First-principles data

Crystal	Space group	Method	Field gradient Vzz (Bi) [×10²¹ V/m²]	Field gradient's asymmetry (Bi)	Quadrupole coupling size (Bi) [MHz]	Highest NQR line (Bi) [MHz]
Mg₂AgBi	No. 123	r²SCAN	-39.8	0.00	406	67.6